LiMnTe2 (space group P3121) / DFT (r2SCAN) / total magnetic moment per atom 1.00 Bohr magnetons per atom
Li3Ni2In3O8 (space group F222) / DFT (r2SCAN) / total magnetic moment per atom 0.00 Bohr magnetons per atom
SeOBrCl3 (space group P1) / optB86b-vdW / total magnetic moment per atom 0.00 Bohr magnetons per atom
Lu2SnS4 (space group Fd-3m) / DFT (r2SCAN) / total magnetic moment per atom 0.00 Bohr magnetons per atom
orthorhombic beta-LiAlO2 / DFT (r2SCAN) / total magnetic moment per atom 0.00 Bohr magnetons per atom
NiWN2 (space group P63/mmc) / DFT (r2SCAN) / total magnetic moment per atom 0.00 Bohr magnetons per atom
MnSeI (space group Pmmn) / r²SCAN+rVV10 / total magnetic moment per atom 1.33 Bohr magnetons per atom
NaYAu2 (space group Cmcm) / DFT-PBE / total magnetic moment per atom 0.00 Bohr magnetons per atom